DFT results

Calculations on the reaction Si-F + HF → Si-F + HF of one molecule with one Si-F bond in amorphous fluorinated silicon oxide (SiOF) with 7 at.% fluorine (simulation cell Si36F8O68) (at one 1.58 Å bond picked for a low transition state, with the attacked Si bonded to F at 1.58, O at 1.60, O at 1.61 and O at 1.61 Å, and the leaving F to Si at 1.58 Å, the 1st of 2 such) with r2SCAN+rVV10 (remark: the glass is a bond-switching model) yield a zero-point correction to the energy of the molecule beside the bond before it reacts (relative to the free gas and the empty glass) of 0.07 eV and a zero-point correction to the transition-state energy (relative to the free gas and the empty glass) of 0.00 eV. Calculations on an N atom (in C6H18HfN3; bonded to 2 C and Hf; one of 2 alike) of the adsorbed product of the step Hf(NMe2)4 → Hf(NMe2)3* + NMe2* on Ru(0001) surface with a 1/4 ML p(2×2) oxygen adlayer in hcp hollow sites (surface coverage 0.99 nm⁻²) with RPBE ΔSCF on r2SCAN+rVV10 geometries (remark: not checked against measurements; the product may have lower forms; the hole is probably overscreened in this small cell) yield a core-level N 1s binding-energy shift (relative to N bonded to 2 C and Hf in gaseous Hf(NMe2)4, after adding the adsorbate-free surface's work function) of -0.15 eV. Calculations on one extra H2O molecule (intact or dissociated into two OH groups) in a-InGaZnO4 (cooling rate 270 K/ps) (averaged over void-adjacent sites) with DD-PBE0 (remark: a learned potential made the glass; not checked against measurements, and a related check on crystals missed) yield an energy as two hydroxyls less that as the whole molecule of -0.71 eV. Calculations on the reaction MoO2(NH2)Cl2* → MoO2(HCl)(NH)Cl* on Mo/N-terminated β-Mo2N(001) with harmonic transition-state theory on rev-vdW-DF2 (remark: this method missed its lab check on barriers) yield a log10 of the forward rate constant in s⁻¹ (200 °C) of -0.7, a log10 of the forward rate constant in s⁻¹ (300 °C) of 1.8, a log10 of the forward rate constant in s⁻¹ (400 °C) of 3.5 and a log10 of the backward rate constant in s⁻¹ (300 °C) of 11.4.